Calculated properties

Formula	Case	Functional	Remark	Energy as a hydroxyl beside two trapped electrons less that as a hydride (charge -1) [eV]
H interstitial in amorphous In-Mg-Zn-O (In:Mg:Zn = 3:1:2)	mean over sites	DFT (r2SCAN)	a learned potential made the glass; not checked against measurements; some of its traps are shallow in r2SCAN, and may ionise in a larger cell	-0.48